First-principles data

[DFT-r2SCAN] trigonal MgRh2P2 in P3_221: computed band gap = 0.0 eV